- Mg_Sn defect in a free-standing 1T-SnSe2 monolayer: HSE06 (remark: such sites, shapes and spins missed their lab check) net spin moment (charge 0) 0.0 μB, distance from the Mg atom to its nearest neighbour, Se (charge 0) 2.67 Å, Bader charge of the Mg atom (charge 0) 1.65 e, net spin moment (charge -1) 1 μB, net spin moment (charge -2) 0.0 μB, distance from the Mg atom to its nearest neighbour, Se (charge -2) 2.76 Å
- missing O atom with 2 H atoms added, near the boundary of amorphous Al2O3 on amorphous InGa3Zn2O8, 0.7 Å into the amorphous Al2O3 from interface 1: HSE06 (remark: one site in one model) net spin moment (charge state +1) 1 μB, largest Hirshfeld spin of one atom, on H (charge state +1) 0.27 μB
- a Ga vacancy near the interface of pseudomorphic Al0.5Ga0.5N on GaN(0001), 6.0 Å into the Al0.5Ga0.5N from interface 2, the N face, (000-1), of GaN against Al0.5Ga0.5N, at a site bonded to 4 N: HSE06 (remark: one site in one model; the defect moves or rebonds away from this site) net spin moment (charge state +2) 1 μB, shortest distance across the vacancy, N-N (charge state +2) 1.43 Å, largest Hirshfeld spin of one atom, on N (charge state +2) 0.59 μB
- an O vacancy with added H near the interface of amorphous SiO2 on amorphous InGaZnO4, 6.4 Å into the amorphous InGaZnO4 from interface 1: HSE06 (remark: one site in one model) net spin moment (charge state +1) 0.00 μB, length of the H atom's shortest bond, to Ga (charge state +1) 1.663 Å, intrinsic atomic orbital (IAO) charge of the H atom (charge state +1) -0.21 e
- Si on C's site near the interface of SiO2 on 4H-SiC(11-20), 2.0 Å into the 4H-SiC from interface 2, at a site bonded to 4 Si: HSE06 (remark: one site in one model) net spin moment (charge state 0) 0.00 μB, length of the Si atom's shortest bond, to C (charge state 0) 1.982 Å, intrinsic atomic orbital (IAO) charge of the Si atom (charge state 0) 0.07 e
- N on Si's site with added H near the interface of Al2O3 on Si(001), 3.5 Å into the Si from interface 1, the upper (001) face of Si against Al2O3: HSE06 (remark: one site in one model; the passivant doesn't stay bonded at the defect) net spin moment (charge state 0) 0.00 μB
- SiO2 on Si(110), Si dangling bond (backed by three Si, a centre of the Pb family) near the interface, 1.0 Å into the Si from interface 1: HSE06 (remark: one site in one model) net spin moment (charge state -1) 0.00 μB, length of the Si atom's shortest bond, to Si (charge state -1) 2.349 Å, intrinsic atomic orbital (IAO) charge of the Si atom (charge state -1) -0.35 e
- Ga dangling bond (backed by two As and one O) with Mg in place of the Ga near the interface of Al2O3 on Ga-terminated GaAs(001), 0.7 Å into the GaAs from interface 1, the upper cation-terminated (001) face of GaAs against Al2O3: HSE06 (remark: one site in one model; the defect moves or rebonds away from this site) net spin moment (charge state +1) 1 μB, length of the Mg atom's shortest bond, to O (charge state +1) 1.944 Å, intrinsic atomic orbital (IAO) charge of the Mg atom (charge state +1) 1.60 e, largest Hirshfeld spin of one atom, on As (charge state +1) 0.58 μB
- W-site Ga in free-standing 2H-WS2 single layer: HSE06 (remark: the spin is unsure; such sites, shapes and spins missed their lab check) net spin moment (charge +1) 2 μB, net spin moment (charge 0) 3 μB, net spin moment (charge -1) 2 μB
- Ru_i in a-Si:H ([H] = 10 at.%), charge +1, mean over cells: r²SCAN (remark: a learned potential made the glass; a saddle is unconfirmed) net spin moment (at the transition state of migration) 1 μB, distance from Ru to its nearest atom (at the transition state of migration) 2.27 Å, strain energy of the glass (at the transition state of migration) 1.61 eV
- an O vacancy near the interface of monoclinic HfO2(001) on amorphous SiO2, 1.7 Å into the monoclinic HfO2 from interface 2, at a site bonded to 3 Hf: HSE06 (remark: one site in one model) net spin moment (charge state -1) 1 μB, shortest distance across the vacancy, Hf-Hf (charge state -1) 3.28 Å, largest Hirshfeld spin of one atom, on Hf (charge state -1) 0.25 μB
- hydrogen interstitial close to the amorphous Al2O3/amorphous In3GaZn2O8 interface, 0.2 Å into the amorphous Al2O3 from interface 2, bonded to 1 O at charge +1, bonded to 1 Ga at charge -1: HSE06 (remark: one site in one model; the H stays a proton, with its electrons on the stack's own atoms) net spin moment (charge state 0) 1 μB, length of the H atom's shortest bond, to O (charge state 0) 0.984 Å, intrinsic atomic orbital (IAO) charge of the H atom (charge state 0) 0.33 e, largest Hirshfeld spin of one atom, on Ga (charge state 0) 0.40 μB
- an O vacancy near the interface of Si4O5N2 on Si(001), 4.3 Å into the amorphous Si4O5N2 from interface 1, at a site bonded to 2 Si: HSE06 (remark: one site in one model) net spin moment (charge state +2) 0.00 μB, shortest distance across the vacancy, Si-Si (charge state +2) 4.57 Å
- V_O near an interface of Hf0.5Zr0.5O2/SiO2/Si(001), 2.2 Å into the amorphous SiO2 from interface 1, the upper (001) face of Si against SiO2, at a site bonded to 2 Si: HSE06 (remark: one site in one model) net spin moment (charge state 0) 0.00 μB, shortest distance across the vacancy, Si-Si (charge state 0) 2.51 Å
- oxygen-vacancy–nitrogen complex near the interface of an amorphous HfO2 film on amorphous InGa3Zn2O8, 0.2 Å into the amorphous HfO2 from interface 1: HSE06 (remark: one site in one model) net spin moment (charge state +3) 2 μB, length of the N atom's shortest bond, to O (charge state +3) 1.229 Å, intrinsic atomic orbital (IAO) charge of the N atom (charge state +3) -0.16 e, largest Hirshfeld spin of one atom, on N (charge state +3) 1.01 μB
- Sn_In in free-standing monolayer InSe: HSE06 (remark: such sites, shapes and spins missed their lab check) net spin moment (charge -1) 0.0 μB, distance from the Sn atom to its nearest neighbour, Se (charge -1) 2.72 Å, Bader charge of the Sn atom (charge -1) 0.72 e